Simulation summary

orthorhombic nickel diphosphide (1 0 1) surface (space group Pnnm, #58), NSP calculation by DFT (r2SCAN) → surface energy 0.93 J/m²